formula  symmetry  method  result
Sn2(SO4)F2·H2O  P21/c, #14  r2SCAN+rVV10  stiffness coefficient c11 57.2 GPa; stiffness coefficient c12 9.3 GPa; stiffness coefficient c13 17.4 GPa; stiffness coefficient c22 40.9 GPa; stiffness coefficient c23 11.2 GPa; stiffness coefficient c33 69.9 GPa
HoRhIn5  P4/mmm  r²SCAN  D(E_F) 0.29 per eV per atom
C15H16N2O2  P-1  r²SCAN  E_g (r2SCAN, no SOC) 3.16 eV
RuY6Te2  P-62m, #189  r2SCAN+rVV10  ε_2^inter(3 eV) 10; ε_2^inter(5 eV) 7.2